DFT results

crystal & symmetry & system & theory & remark & result \\
\hline
the reaction OCHCH2CO* + O* → OCCH2CO* + OH* on Ir(100) & - & - & rev-vdW-DF2 & - & C-H distance in the transition state (breaking bond) 1.36 Å; H-O distance in the transition state (forming bond) 1.28 Å; magnitude of the transition state's imaginary frequency (rigid slab) 1504 cm-1; net Bader charge on the adsorbate in the transition state -1.44 e; zero-point correction to the forward barrier -0.15 eV \\
single interstitial Nb atom in a-WSi$_{2}$ & - & initial guess: largest voids, structure relaxed, mean across sites & r2SCAN & not checked against measurements; a learned potential made the glass & solution energy (against bulk Nb) -0.80 eV \\
4H-SiC & - & complex formed by an Al dopant on a Si site and a Si antisite on the C site (Al$_{Si}$–Si$_{C}$), on the quasi-cubic site of C and the quasi-cubic site of Si, net spin 1 μB at charge 0 and 0 μB at charge -1 & r2SCAN & the pair isn't bound at some charges; such barriers missed their lab check, and real ones can be far lower & classical capture barrier from the configuration-coordinate curves (electron capture at charge 0) 0.71 eV; Marcus capture barrier (electron capture at charge 0) 0.77 eV; Marcus capture barrier (hole capture at charge -1) 0.32 eV \\
HfO2 & Pca21 & Pd on Hf's site & r2SCAN & this charge state isn't settled & distance from the Pd atom to its nearest neighbour, O (charge +2) 1.94 Å; displacement of the Pd atom from the lattice site (charge +2) 0.50 Å \\
H$_{3}$O⁺-mediated hydrolytic cleavage of the Si–Si bond in the silicon model cluster SiH$_{2}$(OH)-SiH$_{3}$ in aqueous acid & - & direct mechanism with no adduct intermediate, 3 additional explicit waters, etchant concentration 1 mol/L & ωB97M-V/C-PCM//B3LYP-D4 & this method missed its lab check; the change with temperature is unreliable; probably too high, as the hydronium must stay beside the bond & log10 of the Eyring rate per bond in s⁻¹ (80 °C, 1 mol/L of etchant) -14.0; log10 of the Eyring rate per bond in s⁻¹ (160 °C, 1 mol/L of etchant) -10.8 \\
α-cristobalite SiO2(101) with 4.9 F per nm², then modified (O replaced by 2 F: 0.6 per nm²) & - & recoil ejection of Si from the surface, kick along the outward normal to the Si atom and not to its ligands, which has 2 Si-O and 2 Si-F bonds to the surface or its ligands and lies 1.00 Å below the highest atom, 1.63 nm² cell at 0 K & r2SCAN molecular dynamics & not checked against measurements; it passes close to another atom; from the kinematics of one elastic head-on hit from behind, so not a sputtering threshold & minimum He ion energy to give the threshold recoil 45.2 eV; minimum Ne ion energy to give the threshold recoil 20.3 eV; minimum Ar ion energy to give the threshold recoil 20.4 eV; minimum Kr ion energy to give the threshold recoil 26.3 eV; minimum Xe ion energy to give the threshold recoil 34.0 eV; minimum electron energy to give the threshold recoil 210 keV \\
amorphous In-Ga-Zn-O (In:Ga:Zn = 3:1:2) & - & O atom (bonded to 1 In, 1 Ga and 2 Zn; 3.29 Å from the defect) at an O vacancy with one H 4.0 Å away (charge -1; as H on metal; the missing O was bonded to 2 In and 2 Zn; the metals nearest to the vacant site are In at 1.3 Å, In at 1.7 Å, In at 2.8 Å, Zn at 3.8 Å and Ga at 3.8 Å) & r2SCAN & not checked against measurements; a learned potential made the glass; metals trap two of the electrons, and in HSE06 such forms are almost never as stable as charge +1; without the cell's charged background, about 0.2 eV higher per unit of positive charge; with the core hole its sign may differ & initial-state O 1s binding-energy shift (relative to its element's mean in the defect-free film) 0.21 eV; initial-state O 1s binding-energy shift (relative to the same atom without the defect) 0.10 eV \\
the reaction Si2H6* → SiH3SiH2* + H* on Si-terminated Mo3Si(110) precovered with 17.0 O per nm² & - & 1.35 nm² cell & harmonic transition-state theory on optB88-vdW//rev-vdW-DF2 & the same calculation in rev-vdW-DF2 missed its lab check on clean surfaces' barriers; the layer has a lower arrangement that the search missed; the barrier may be too high, as the path starts above the reactants' lowest state; the surface itself rearranges; counts from the reactant's rearranged layer; the top may be too high, as its layer is in a higher form than the reactant's; the search may have missed a lower arrangement of the layer; may include a further rebuilding of the surface & log10 of the reaction probability per collision from the gas (300 °C, if the layer doesn't block it) -36.4 \\
alpha-GaN & - & complex formed by a Mn dopant on a Ga site and a Sc dopant on a Ga site (Mn$_{Ga}$–Sc$_{Ga}$), charge 0, spin 2, about Cs symmetry, nucleus: Ga with 4 N at 1.94 to 1.95 Å, 3.28 Å from the atom with the most spin, mean of 2 alike & DD-PBE0 on HSE06 geometries & - & quadrupole coupling eQVzz/h of ⁶⁹Ga 5.17 MHz; net spin on the atom (in its Voronoi cell) 0.008 electrons \\
single interstitial Pd atom in a-TiB$_{2}$ & - & initial guess: largest voids, structure relaxed, mean across sites & RPBE on r2SCAN geometries & not checked against measurements; a learned potential made the glass; the glass settled further at some sites; an estimate, as the glass settled further at some sites & solution energy (against bulk Pd) -0.28 eV \\
the reaction CH2CHCHC* → CHCHCHC* + H* on Rh(100) & - & - & optB88-vdW//rev-vdW-DF2 & the same calculation in rev-vdW-DF2 missed its lab check & activation barrier from the adsorbed reactant 0.41 eV \\
interstitial H near the interface of Si3N4 on the polar faces of GaN & - & 5.0 Å into the amorphous Si3N4 from interface 1, the Ga face, (0001), of GaN against Si3N4, bonded to 1 N at charge +1, bonded to 1 Si at charge -1, Fermi level at the VBM of GaN, against H2 molecules & HSE06 & one site in one model; not checked against measurements & formation energy (charge 0) 2.05 eV; formation energy (charge -1) 3.46 eV \\